DFT results

layered hexagonal (held flat) GaN with Zn on 16.7% of the cation sites and Ge on 16.7% of the cation sites (stress-free, one quasi-random Ga32Zn8Ge8N48 cell) was studied in DFT-LDA (remark: not checked against measurements), where its a equals 3.281 Å and its c equals 4.673 Å.
The band of the symmetric N-H stretch of weakly hydrogen-bonded NH2 bonded to two Hf (2 modes per cell) at the reacting site after the step N-H* + HfCl4 → N-HfCl3* + HCl on aminated monoclinic HfO2(001), with 3.8 bridging NH2 and 3.8 bridging OH per nm² (1.1 nm² cell) was studied in r2SCAN+rVV10 (remark: the product may have lower forms), where its average length of the stretching bonds equals 1.017 Å, its longitudinal interatomic force constant (Cartesian IFC) of the bond equals 39.8 eV/Å² and its hydrogen-bonded H···Cl separation equals 2.46 Å.
The etch step (*Ge)2(*SiF)SiF + F(g) → Si-F-Si, with the radical bridging the two atoms whose bond has parted (F• breaking the Si-Si dimer bond; Ge in place of two of the site's Si neighbours) on Si(100)-(2×1), with one F on each dimer atom (1.18 nm² cell) was studied in r2SCAN+rVV10 (remark: its electronic state is in doubt), where its d_Si-F (new bond, product) equals 1.80 Å.
a shorted capacitor of polar (Pca21) Hf0.5Zr0.5O2 (001) on Ti-ended TiN(111) and under Ta(110) (8 cation planes thick, ordered alloy, rock-salt TiN and bcc Ta strained to fit the film, abrupt single-domain model, polarization counted from cubic fluorite, polarized away from the top interface, planes counted from the interface that the polarization points away from) was studied in r2SCAN+rVV10 (remark: not checked against measurements; the film became distorted at an interface), where its DOS(EF) of cation plane 7 equals 0.058 per eV per cation and its DOS(EF) of cation plane 8 equals 0.33 per eV per cation.
Within r2SCAN+rVV10, the reaction Hf-O + H2S → Hf-SH + H-O of one molecule with one Hf-O bond in non-crystalline HfSiO4 (at a typical 2.06 Å bond making Hf–O–Hf angles of 111° and 115°, target Hf bonded to 6 O, leaving O to 3 Hf) (remark: this method missed its lab check on reaction energies; a learned potential made the glass; other bonds change too; the search is unsure in glasses with a metal; the attacked bond doesn't fully break) is found to have an energy of reaction from the separated gas molecule and glass, negative when energetically favored of 0.91 eV.
An O atom (bonded to 1 In, 1 Ga and 1 Zn; 2.93 Å from the defect) at an O vacancy with one H 3.6 Å away (charge -1; as H on metal; the missing O was bonded to 3 In and 1 Ga; the metals nearest to the vacant site are Zn at 1.5 Å, Ga at 1.6 Å, In at 2.5 Å, Zn at 2.8 Å and Zn at 3.5 Å) in a-InGaZnO (In:Ga:Zn = 3:1:2) was studied in r2SCAN meta-GGA (remark: not checked against measurements; a learned potential made the glass; it may ionize in a larger cell; metals trap two of the electrons, and in HSE06 such forms are almost never as stable as charge +1; without the cell's charged background, about 0.2 eV higher per unit of positive charge; with the core hole its sign may differ), where its O 1s XPS binding energy shift (initial-state approximation) referenced to the mean of all O sites in the defect-free film equals -0.08 eV and its O 1s binding energy shift in the initial-state approximation, relative to the same atom without the defect equals -0.24 eV.
Within LAK + Landauer transport, Sn at the symmetric Σ5 (310)[001] tilt GB in W (bcc) (substitutional at W site, 1.26 solute atoms/nm²) (remark: the same calculation in r2SCAN missed its lab check on pure metals' clean boundaries; may not be converged) is found to have a ΔγGB (specific resistance change from the clean GB) of 0.3 fΩ m², a specific resistance of 1.59 fΩ m², a mean electron reflection probability of 54.9 % and a Landauer conductance per unit area of 0.3453 ×10¹⁵ S/m².
surface reaction Si3H8* → SiH3SiH2* + SiH3* over Si-terminated tetragonal WSi2(112) pre-covered by 4.8 adsorbed CH3 per square nanometre (1.24 nm² surface supercell) was studied in RPBE//rev-vdW-DF2 (remark: the barrier may be too high, as the path starts above the reactants' lowest state; the layer rearranges into a higher form than its reference, and a lower one may exist; DFT didn't follow the whole path; the reactant is unbound in this method, so this means little), where its transition-state energy relative to the adsorbed reactant equals 2.62 eV.
The reaction Si-O + HCl → Si-Cl + H-O of one molecule with one Si-O bond in amorphous SiO2 of ordinary density, built by bond switching (at one 1.62 Å bond picked as typical, with the attacked Si bonded to 4 O, and the leaving O to 2 Si at an angle of 127° to the bond) was studied in rev-vdW-DF2 on r2SCAN+rVV10 geometries (remark: the same calculation in r2SCAN+rVV10 missed its lab check on reaction energies; the glass is a bond-switching model), where its energy of reaction from the separated gas molecule and glass, negative when energetically favored equals 1.09 eV.
Within r2SCAN meta-GGA, an In atom (bonded to 4 O; to 6 O without the defect; 1.88 Å from the defect) at an O vacancy with one H 2.2 Å away (charge -1; as H on metal; the missing O was bonded to 2 In and 1 Zn; the metals nearest to the vacant site are Zn at 1.7 Å, In at 1.7 Å, In at 1.9 Å, Zn at 3.1 Å and Zn at 3.5 Å) in amorphous In-Zn-O with In:Zn = 1:1 (remark: such values missed their lab check, which had only other elements; a learned potential made the glass; it may ionize in a larger cell; metals trap two of the electrons, and in HSE06 such forms are almost never as stable as charge +1) is found to have a quadrupole coupling constant C_Q of ¹¹⁵In of 239 MHz and an asymmetry ηQ of the quadrupole coupling tensor of 0.43.
Within DFT (PBEsol), the band of the C-H stretch of CH3 bonded to N (mixed with the symmetric C-H stretch of CH3 bonded to N; the lower in wavenumber of 2 such; one mode per cell) at the reacting site before the step N-Hf(NH2)(NMe2)2* + NH3 → N-Hf(NH2)2(NMe2)* + HNMe2 (earlier: Hf(NMe2)4 binds at N-H and loses NMe2 as HNMe2, then NH3 replaces the grafted group's NMe2 with NH2, releasing HNMe2) on β-Si3N4(0001) with 6.0 NH2 and 6.0 NH per nm² (1.5 nm² cell) (remark: not checked against measurements; rough, from few k-points) is found to have an in-plane infrared intensity Ix + Iy per cell of 34 km/mol.
Within r2SCAN ΔSCF on r2SCAN+rVV10 geometries, a surface Zr atom (bonded to 6 O, and to O of the adsorbate; 1.4 Å below the adsorbate-free surface's top heavy atom; one of 3 alike) beside intact adsorbed W(CO)6 on clean monoclinic ZrO2(-111) surface (areal coverage of 0.75 per square nanometer) (remark: its lab check passed, but had no case like this; less sure, as electrons probably drifted into a level that the hole pulls down; less sure for a transition metal in a compound) is found to have a zirconium 3d5/2 core-electron binding energy shift (ΔCEBE) from the same level in the substrate of 0.01 eV and a relaxation contribution to the Zr 3d5/2 chemical shift with respect to the substrate peak of -0.02 eV.
Within PBE0-D3(BJ) on r2SCAN+rVV10 geometries, the reaction Si-OH + HBr → Si-Br + H2O of one molecule with one Si-OH bond in OH-containing amorphous SiO2 (OH/Si molar ratio 1/6, cell composition Si36O75H6) (at one 1.61 Å bond selected for a low transition-state energy, attacked Si coordinated by 4 O, leaving O by 1 H and 1 Si, Si–O–H angle 125°) (remark: barely checked against measurements; the glass is a bond-switching model; probably about 0.2 eV too low, to judge by coupled cluster on molecules; the highest of 2 saddles) is found to have a transition-state energy relative to the gas-phase molecule and pristine glass of 0.57 eV and a transition-state energy above the molecule's lowest state beside the bond of 0.74 eV.
Helium interstitial migration in Ir-Al compound IrAl in Pm-3m, #221 (helium pressure of 1 bar, dilute limit assumed, ignoring compound formation) was studied in r2SCAN + harmonic transition-state theory (remark: not checked against measurements; the real crystal is probably full of vacancies, unlike this ideal one), where its log₁₀[Φ/(atoms m⁻¹ s⁻¹)] at 100 °C equals -76.2, its log₁₀[Φ/(atoms m⁻¹ s⁻¹)] at 400 °C equals -34.7 and its log₁₀[Φ/(atoms m⁻¹ s⁻¹)] at 800 °C equals -15.4.
Within r2SCAN meta-GGA, extra H atom at an interstitial site near the amorphous La2O3/amorphous SiO2 interface (in amorphous La2O3, 1.6 Å away from interface 1, relaxed coordination 1 × La + 1 × O in charge state +1 and 3 × La in charge state -1) (remark: one site in one model; the H stays a proton, with its electrons on the stack's own atoms; not converged with the cell's size; its depth differs with its charge; the same calculation in HSE06 missed its lab check) is found to have an effective electron correlation energy, U_eff, of the defect in charge state 0 of -2.88 eV.
Within DD-r2SCAN, a tungsten atom occupying a hafnium lattice site adjacent to hydrogen at an interstitial site in HZO (HfZrO4) in Pc, #7 (μ_tot(q = +1) = 2 μB, μ_tot(q = 0) = 1 μB, q = 0 in a metastable atomic configuration) (remark: a lower electronic state was found; such barriers missed their lab check, and real ones can be far lower) is found to have a Marcus-theory energy barrier to electron capture, initial charge +1 of 0.00 eV.
Within HSE06 hybrid DFT, a Si dangling bond (backed by three O) with added SH near the interface of SiO2 on Si(110) (4.3 Å into the amorphous SiO2 from interface 2) (remark: one site in one model; the site was built around H, so may be tight; a lower structure may be missing; not checked against measurements) is found to have an EB vs. free SH radical, positive if bound, constant charge 0 of 3.63 eV, an Eb(SH) relative to the isolated SH radical, Eb > 0 if bound, EF = EV of Si of 2.78 eV, a SH binding energy vs. the free radical, positive when bound, EF at Si mid-gap of 3.34 eV and a binding energy (positive if bound) relative to a free SH radical, Fermi level at the CBM of Si of 3.63 eV.
Within r2SCAN meta-GGA, an isolated [110] wire in vacuum, 0.48 nm in diameter, of dimolybdenum nitride (Mo2N) in I4_1/amd, #141 (9 atoms/cell, cell formula Mo6N3, 300 K, I ∥ wire axis) (remark: not checked against measurements; partly reconstructed from the ideal cut; magnetic here, unlike the bulk, perhaps spuriously; functionals differ widely on its moments; another spin state competes; gapped, so only thermal carriers conduct and the value is very unsure) is found to have a Sharvin conductance of 0.0057 G₀, a Sharvin conductance per unit area of 0.0025 ×10¹⁵ S/m², a ballistic conductance per unit area normalised by its bulk value of 0.0027 and a bulk-normalized conductivity (CRTA, same τ as bulk) of 0.0007.
An O atom (bonded to 3 Ga; 2.46 Å from the defect) at interstitial H (charge -1; as a hydroxyl; nearest metals Ga at 2.4 Å, Ga at 2.6 Å, Ga at 2.8 Å, Ga at 2.9 Å and Ga at 3.1 Å) in amorphous Ga-Zn-O with Ga:Zn = 2:1 was studied in r2SCAN meta-GGA (remark: not checked against measurements; a learned potential made the glass; metals trap two of the electrons; without the cell's charged background, about 0.2 eV higher per unit of positive charge; with the core hole its sign may differ), where its O 1s XPS binding energy shift (initial-state approximation) referenced to the mean of all O sites in the defect-free film equals -0.02 eV and its O 1s binding energy shift in the initial-state approximation, relative to the same atom without the defect equals -0.55 eV.
the H2O* → OH* + H* step on an Ir(111) slab with 2.5 Me-amd per nm² already adsorbed (1.61 nm² cell, Me-amd: N,N'-dimethylacetamidinate) was studied in RPBE//rev-vdW-DF2 (remark: it binds differently on the clean surface; the clean surface's cell may differ in width), where its difference in gas-referenced transition-state energy between the covered and clean surfaces (covered − clean) equals -0.05 eV.
Within rev-vdW-DF2, CH3C(CH2)NH2 adsorbed on Al-terminated NiAl(100) (remark: this method missed its lab check) is found to have an adsorption energy, with more negative values meaning stronger binding of -2.58 eV and a formation energy E_f with respect to gaseous CH4, NH3 and H2 of 0.66 eV.
Within r2SCAN+rVV10, the removal of one surface atom as HfF4(g) on bare HfN(100) following fluorine adsorption, 29.4 × 10¹⁴ cm⁻² F added (surface unit cell of 0.81 nm²) (remark: not checked against measurements; a rebuilt layer, which a real surface needn't reach; an upper bound; the slab may be too thin) is found to have a lowest removal energy found among the sites, with any ligands supplied by the surface of 3.57 eV.
Within r2SCAN+rVV10, the band of the O-H stretch of OH bonded to Ga (one mode per cell) at the reacting site before the step O-SiH3* + H2O → O-SiH2(OH)* + H2 (earlier: SiH3(NiPr2) binds at O-H and loses NiPr2 as HNiPr2) on amorphous InGaZnO4 slab bearing 6.9 OH per square nanometer of surface (1.2 nm² supercell) (remark: one small patch, and a learned potential made the glass) is found to have an average length of the stretching bonds of 0.962 Å and a longitudinal interatomic force constant (Cartesian IFC) of the bond of 50.0 eV/Å².
A mercury atom occupying a titanium lattice site in rutile titanium dioxide in P4_2/mnm, #136 (μ_tot(q = 0) = 0 μB, μ_tot(q = -1) = 1 μB, q = 0 in a metastable atomic configuration) was studied in HSE06 hybrid DFT (remark: one charge is never the lowest (negative U); depends on the cell's size; the host also self-traps holes; such barriers missed their lab check, and real ones can be far lower), where its classical hole-capture energy barrier from the crossing of the configuration-coordinate curves, initial charge -1 equals 0.00 eV and its Marcus barrier for hole capture in charge state -1 equals 0.01 eV.
Within r2SCAN+rVV10, the etch step *AlF2 + *N + HF(g) + H2O(g) → *AlF2-F + *N-H + H2O(g) (HF splitting its H-F bond over AlF2 and N, with H2O as the proton's relay) on (0001) face of AlN with 0.75 F per topmost Al atom (1.00 nm² supercell) (remark: not checked against measurements; a barrierless path may exist; a higher saddle may lie on the way; a lower path may exist; other bonds change too; the polar slab has an unscreened field; the saddle covers only a later part of the step) is found to have a largest forward energy span between any two states of the reaction profile, including desorption of 3.86 eV.
Within r2SCAN ΔSCF on r2SCAN+rVV10 geometries, a C atom (in CF; bonded to F, and to O and Al of the surface) of reacted CF2 (split into CF (on Al and O) and F (on Al)) on clean amorphous Al2O3 surface (areal coverage of 0.90 per square nanometer) (remark: not checked against measurements; one small patch, and a learned potential made the glass; other products may be lower; less sure, as electrons probably drifted into a level that the hole pulls down) is found to have a shift in C 1s core ionisation energy relative to carbon attached to 2 F in CF2 gas of -3.04 eV and a final-state contribution to the C 1s core-level shift relative to C bonded to 2 F in gas-phase CF2 of -2.54 eV.
iron (Fe) in Im-3m, #229 (under (123)[11-1] shear, all other stress components relaxed) was studied in DFT (PBEsol), where its E_strain at shear strain γ = 1.4% equals 0.6 meV atom⁻¹, its E_strain at shear strain γ = 3.5% equals 3.8 meV atom⁻¹, its E_strain at shear strain γ = 7% equals 15.3 meV atom⁻¹, its E_strain at shear strain γ = 10.5% equals 33.9 meV atom⁻¹, its E_strain at shear strain γ = 14% equals 57.4 meV atom⁻¹ and its E_strain at shear strain γ = 17.5% equals 83.8 meV atom⁻¹.
Within r2SCAN molecular dynamics, the molybdenum recoil atom in molybdenum disulfide (MoS2) (2H polytype, coordination 6 to S, 150-atom box at 0 K, r2SCAN+rVV10-relaxed lattice, recoil direction about 3° from [10-10], 65° away from a neighbour bond, impact parameter 1.4 Å relative to the Mo atom 2.8 Å ahead, single 51.4 eV recoil trajectory) is found to have a kinetic energy of the primary knock-on atom at 6.73 fs of 46.69 eV, a kinetic energy of the primary knock-on atom at 9.07 fs of 44.13 eV, a kinetic energy of the primary knock-on atom at 13.93 fs of 39.89 eV, a kinetic energy of the primary knock-on atom at 20.56 fs of 28.70 eV, a kinetic energy of the primary knock-on atom at 30.67 fs of 15.35 eV and a kinetic energy of the primary knock-on atom at 46.7 fs of 7.27 eV.
Within r2SCAN+rVV10, the reaction Si-N + HBr → Si-Br + H-N of one molecule with one Si-N bond in non-crystalline Hf2Si2O5N2 (at one 1.72 Å bond picked as typical, with the attacked Si bonded to 2 O and 2 N, and the leaving N to 3 Si at angles of 109° and 128° to the bond, before the molecule comes) (remark: a learned potential made the glass) is found to have a Bader charge on Si at the site of attack of 3.15 e and a Bader charge on the leaving N atom of -2.31 e.
N on O's site near the interface of SiO2 on the polar faces of GaN (0.7 Å into the amorphous SiO2 from interface 1, the Ga face, (0001), of GaN against SiO2, at a site bonded to 2 Ga + 1 Si) was studied in r2SCAN meta-GGA (remark: one site in one model; the same calculation in HSE06 missed its lab check), where its +1/0 CTL relative to the GaN VBM equals 0.10 eV and its 0/-1 CTL relative to the GaN VBM equals 1.42 eV.
Within rev-vdW-DF2, the N penetration TS at Ti5Si3(0001) (Si/Ti-terminated) (2.1 N atoms per nm², between the lowest-energy surface and subsurface (depth ≤ 2.15 Å) sites) is found to have a z(N) − z(top atoms of clean surface) of -0.37 Å, a nearest N–Ti separation of 1.89 Å, a nearest N–Si separation of 2.24 Å and a N Bader charge of -1.60 e.
The etch reaction InF3(s) + NMe3(g) → InF3(NMe3)(g) of bulk InF3 in R-3c was studied in RPBE//r2SCAN+rVV10 (remark: only r2SCAN+rVV10 has a lab check's verdict), where its overall ΔE per removed atom equals 0.75 eV.